Computed values

r2SCAN+U+rVV10 predicts that silver iron chloride (AgFe₂Cl₈) (C2/m, No. 12) has an electron density of states mass of 8.6 m_e, an effective density of conduction states at 300 K of 6.3e+20 per cm³, a distance to the next conduction band of its spin of 1.76 eV, a hole mass of 8.0 m_e, a hole density of states mass of 7.7 m_e and an effective density of valence states at 300 K of 5.4e+20 per cm³.
r2SCAN+rVV10 gives cesium scandium uranium telluride (Cs₂Sc₂UTe₆) (C2/m, No. 12) an electron density of states mass of 7.5 m_e, an effective density of conduction states at 300 K of 5.1e+20 per cm³, a distance to the next conduction band of its spin of 0.06 eV, a hole mass of 0.78 m_e, a hole density of states mass of 1.3 m_e and an effective density of valence states at 300 K of 3.7e+19 per cm³.
r2SCAN meta-GGA gives radium lead fluoride (Ra₄PbF₁₀) (R3̄m, No. 166) an electron density of states mass of 0.54 m_e, an effective density of conduction states at 300 K of 9.8e+18 per cm³, a distance to the next conduction band of 0.37 eV, a hole mass of 5.8 m_e, a hole density of states mass of 14 m_e and an effective density of valence states at 300 K of 1.3e+21 per cm³.
r2SCAN meta-GGA gives Ge₂SiS₆ (Ibam, No. 72) an electron density of states mass of 1.7 m_e, an effective density of conduction states at 300 K of 5.7e+19 per cm³, a distance to the next conduction band of 0.13 eV, a hole mass of 1.6 m_e, a hole density of states mass of 2.0 m_e and an effective density of valence states at 300 K of 6.9e+19 per cm³.
r2SCAN+rVV10 predicts that thallium lead protactinium sulfide (Tl₃Pb₂PaS₆) (C2/m, No. 12) has an electron density of states mass of 11 m_e, an effective density of conduction states at 300 K of 8.7e+20 per cm³, a distance to the next conduction band of 0.10 eV, a hole mass of 1.1 m_e, a hole density of states mass of 1.4 m_e and an effective density of valence states at 300 K of 4e+19 per cm³.
r2SCAN+rVV10 gives C14H8Cl2N4O2 (C2/m) an electron density of states mass of 3.3 m_e, an effective density of conduction states at 300 K of 1.5e+20 per cm³, a distance to the next conduction band of 0.03 eV, a hole density of states mass of 20 m_e, an effective density of valence states at 300 K of 2.2e+21 per cm³ and a distance to the next valence band of 0.01 eV.
r2SCAN+U predicts that zinc nickel vanadium oxide (ZnNiVO₄) (C222₁, No. 20) has an electron density of states mass of 20 m_e, an effective density of conduction states at 300 K of 2.3e+21 per cm³, a distance to the next conduction band of its spin of 0.00 eV, a hole mass of 12 m_e, a hole density of states mass of 9.7 m_e and an effective density of valence states at 300 K of 7.6e+20 per cm³.
r2SCAN+rVV10 predicts that rubidium tin oxide (Rb₄SnO₃) (Cc, No. 9) has an electron density of states mass of 3.3 m_e, an effective density of conduction states at 300 K of 1.5e+20 per cm³, a distance to the next conduction band of 0.30 eV, a hole mass of 3.3 m_e, a hole density of states mass of 4.9 m_e and an effective density of valence states at 300 K of 2.7e+20 per cm³.
r2SCAN meta-GGA predicts that copper gold aluminum oxide (CuAuAl₂O₄) (P6̄m2, No. 187) has an electron density of states mass of 0.91 m_e, an effective density of conduction states at 300 K of 2.2e+19 per cm³, a distance to the next conduction band of 1.58 eV, a hole mass of 0.84 m_e, a hole density of states mass of 3.9 m_e and an effective density of valence states at 300 K of 1.9e+20 per cm³.
r2SCAN meta-GGA predicts that AcNbON2 (P4mm) has an electron density of states mass of 0.45 m_e, an effective density of conduction states at 300 K of 7.4e+18 per cm³, a distance to the next conduction band of 1.14 eV, a hole mass of 0.99 m_e, a hole density of states mass of 2.6 m_e and an effective density of valence states at 300 K of 1.1e+20 per cm³.
r2SCAN+rVV10 gives C₁₅H₂₂O (P2₁, No. 4) an electron density of states mass of 16 m_e, an effective density of conduction states at 300 K of 1.7e+21 per cm³, a distance to the next conduction band of 0.00 eV, a hole mass of 20 m_e, a hole density of states mass of 12 m_e and an effective density of valence states at 300 K of 1e+21 per cm³.
r2SCAN+rVV10 predicts that cadmium aluminum bismuth telluride (CdAlBiTe) (R3m, No. 160) has an electron density of states mass of 0.037 m_e, an effective density of conduction states at 300 K of 1.8e+17 per cm³, a distance to the next conduction band of 1.04 eV, a hole mass of 0.35 m_e, a hole density of states mass of 0.88 m_e and an effective density of valence states at 300 K of 2.1e+19 per cm³.